DFT results

At the SevenNet-0 (machine-learned potential) level, CaY2InN [P4/mmm] shows a lowest optical phonon at the zone centre (negative if imaginary) of 61.43 cm⁻¹.
According to GGA-PBEsol, AlGaIn2S6 [P1] has a lowest optical phonon at the zone centre (negative if imaginary) of 51.93 cm⁻¹, a mean electronic relative permittivity of 6.194 and a long-wavelength refractive index (mean over directions) of 2.489.
At the r²SCAN level, KLiTe2Zn [P3m1] shows a lowest optical phonon at the zone centre (negative if imaginary) of 52.76 cm⁻¹.
At the HSE level, Sr2N2F [C2/c] shows a lowest optical phonon at the zone centre (negative if imaginary) of 93.42 cm⁻¹.